Calculated properties

compound & symmetry & case & theory & remark & result \\
\hline
SnSeTe & P-3m1 & -1.5% biaxial strain in the (0001) plane & rVV10 & - & lattice strain Δd/d0 of the (0001) planes 2.513 % \\
MgBe2ZnS4 & P-42m & - & r2SCAN meta-GGA & - & ε∞ (isotropic average) 4.768; static refractive index n(0) averaged over directions 2.184; ne − no 0.025 \\
TaCuAl & Imma & - & HSE06 hybrid DFT & - & mean atomic volume 14.5 Å³ per atom \\
MgHf2Ti & P4/mmm & - & r2SCAN meta-GGA & - & minimum optical phonon frequency ω_min at the Γ point (imaginary modes negative) 80.51 cm-1 \\
Sc2Se2Te & Immm & - & GGA-PBEsol & doubtful & ε∞ (isotropic average) 12.57; static refractive index n(0) averaged over directions 3.546 \\
Ba6SrCa2Zn3 & Cmm2 & +3% biaxial strain in the (001) plane & GGA-PBEsol & - & minimum optical phonon frequency ω_min at the Γ point (imaginary modes negative) 36.92 cm-1 \\
Zr2InZn & P4/mmm & - & r2SCAN meta-GGA & - & resistivity–mean free path product in the basal plane 11.95 10⁻¹⁶ Ω m² \\
SnGeO4 & I-4m2 & -2.4% biaxial strain in the (001) plane & evGW@r2SCAN & - & theoretical bandgap energy 4.21 eV \\
MgLa2Y & P4mm & -1.6% biaxial strain in the (001) plane & SCAN & - & theoretical bandgap energy 0.00 eV \\
Ba2SrLa3Ca6 & I4mm & - & optB88-vdW & doubtful: it relaxed to a cell whose proportions differ from the given one's by over 8% & ΔEf 0.06 eV atom⁻¹ \\
Sc2SnSb & R-3m & - & r2SCAN+rVV10 & - & DOS within ~0.2 eV of EF 0.414 states/eV per atom; ⟨vF⟩ 5.743 10⁵ m/s \\
BaSr2Ga & P4/mmm & - & BLYP & - & DOS within ~0.2 eV of EF 1.309 states/eV per atom; ⟨vF⟩ 2.520 10⁵ m/s \\